DFT results

BaZn2GaSn (space group I4mm) | r2SCAN | phonon-limited resistivity at 300 K 28.1 μΩ cm
InGaSSe (space group P63mc) | r2SCAN+D3(BJ) | energy of formation -0.68 eV/atom
ordered LiAlSe₁.₅Te₀.₅ (space group C2, monoclinic) | PET-MAD-S 1.6 (machine-learned potential) | bulk modulus 35 GPa
MoP₂ (molybdenum diphosphide) (space group Cmc2₁, orthorhombic) | r2SCAN | volume 14.8 Å³/atom
K₃MgCuBiO₆ (space group C2, monoclinic) | MS1 (remark: doubtful) | mean electron mass 0.69 m_e
Ti₃CuRh₂ (space group P4/mmm, tetragonal) | LDA | density of states within about 0.4 eV of the Fermi level 1.185 states/eV per atom
AlHfZn (space group I4mm, tetragonal) | HSE06 | elastic constant C13 76.09 GPa | elastic constant C33 114.5 GPa | elastic constant C44 79.68 GPa | Poisson's ratio (Hill average) 0.293 | longitudinal speed of sound in a polycrystal 4.313 km/s | transverse speed of sound in a polycrystal 2.332 km/s
ordered WS₁.₅Te₀.₅ (space group Imm2, orthorhombic) | r2SCAN+rVV10 | lattice constant a 3.254 Å | lattice constant b 26.72 Å | lattice constant c 5.596 Å | density 8.075 g/cm³ | mean distance to the nearest neighbour 2.456 Å | mean distance from S to its 3 nearest neighbours 2.413 Å